Li2YScI8 (space group C2/m) by evGW@r²SCAN => calculated bandgap 4.91 eV
Rb2PbO3 (space group Cmc2_1, #36), at the lattice parameters of Cs2PbO3 by TPSSh => calculated bandgap 2.27 eV